Computed values

At the LDA level, a neutral In vacancy (5-fold site) in In6Mg2Sr (Immm) (36 atoms per supercell, pure elements as reference) (remark: doubtful: it includes the strain energy of another functional's geometry) shows a defect formation enthalpy ΔHf of 0.9 eV.
At the r2SCAN+D3(BJ) level, CdGa2GeO6 (C2/c) (remark: doubtful) shows a harmonic average of the effective mass of holes over crystal directions of 8.170 mₑ.
At the r2SCAN level, the (11-20) AlIn4N3P2 surface (R3m) (3.7 Å thick layer) shows a surface energy γ of 0.4 J m⁻².
At the r2SCAN+rVV10 level, a sheet of Cu2CrS4 (P-42m) (3 layers) shows a cleaving energy of 0.3 J m⁻².
According to PBEsol+DMFT, the (100) AlNi4Fe surface (C2/m) (3.8 Å thick layer) has a maximum dynamically screened moment of a d shell in the paramagnetic state of 2.333 Bohr magnetons and a largest unscreened (instantaneous) d-shell local moment of 2.608 Bohr magnetons.
According to r2SCAN, a substitutional Y impurity at the Sr site in Rh2SrAs2 (P21/c) (1 out of 8) has a near-Fermi-level density of states (DOS, window half-width ≈ 0.4 eV) of 0.429 states/eV per atom.
According to LDA (VWN), TiW (Cmme) has a near-Fermi-level density of states (DOS, window half-width ≈ 0.2 eV) of 1.377 states/eV per atom and a mean Fermi speed of 2.973 10⁵ m/s.
According to PBEsol, the (10-10) Pb2Ti6O surface (P-3m1) (5.1 Å thick layer) has a surface energy γ of 1.4 J m⁻².
At the r2SCAN-L level, a neutral O interstitial defect in Pd3YSe4 (Pm-3n) (supercell size: 32 atoms) (remark: doubtful: the moment doesn't fit the electron count, so bands are partly filled on this k-mesh) shows a computed occupied-unoccupied gap of 0.000 eV.
According to HSE06, the (11-20) surface of LuCuO2 (R-3m) (3.4 Å film) has a computed bandgap of 3.5 eV.
According to HSE06, a (110) film of Pd8ZnIn2 (about 12 Å thick (on the ordered crystal's own axes)) has a near-Fermi-level density of states (DOS, window half-width ≈ 0.2 eV) of 0.276 states/eV per atom.
According to PBEsol, a neutral Nb vacancy (14-fold site) in PdNb8 (I4/mmm) (Pd-rich environment, 27 atoms per supercell) has a defect formation enthalpy ΔHf of 3.2 eV.
According to HSE06, the (100) Ni2Fe3 surface (Pmna) (8.0 Å thick layer) has a near-Fermi-level density of states (DOS, window half-width ≈ 0.2 eV) of 0.434 states/eV per atom, a spin polarization near EF of -41.39 % and a largest atomic spin magnetic moment of 3.268 Bohr magnetons.
At the HISS level, the (101) Mo5W4Zr surface (P4/mmm) (6.2 Å thick layer) shows a computed bandgap of 0.0 eV.
According to PBEsol, a neutral Cu-on-Ga antisite in Pt2CuGa3 (R-3c) (24-atom cell) has a near-Fermi-level density of states (DOS, window half-width ≈ 0.4 eV) of 0.338 states/eV per atom.
At the MACE-MPA-0 (machine-learned potential) level, a neutral Mg interstitial in MgSc2RuC (P4/mmm) (30-atom cell, from the pure elements) shows a defect formation enthalpy ΔHf of 5.0 eV.